[GGA-PBEsol] Ga2S2Te (Cc): hole eff. mass (directional harmonic avg.) = 0.548 m_e, Hill shear modulus = 17.84 GPa, E_Hill = 44.13 GPa, ν_VRH = 0.237, longitudinal sound speed in the polycrystalline material = 3.438 km/s
[AM05] ZnCdHg4Se2Te4 (C2): hole eff. mass (directional harmonic avg.) = 0.819 m_e
[r²SCAN] Ba2Pb2Hf3ZrO12 (P-4m2) (remark: doubtful): hole eff. mass (directional harmonic avg.) = 1.617 m_e
[LDA] Ba8CaSe3Te6 (P31m): hole eff. mass (directional harmonic avg.) = 0.397 m_e, ΔH_mix relative to Ca3SeTe2 (P-3m1) and Ba3SeTe2 (P-3m1) = 18.49 meV per atom